With DFT-r2SCAN, we obtain for monoclinic Ti3SiO8 [Pm] an avg. NN distance at the Si site (5 neighbors) of 1.737 angstrom.